Calculated properties

At the HSE06 hybrid DFT level, a nearest-neighbor Li_i–C_O pair in monoclinic HfO2 (remark: C_O–Li_i(+5) may not be converged) shows a binding energy of the complex ((C_O-Li_i)^••••• from C_O^•••• + Li_i^•, positive = bound) of -0.46 eV.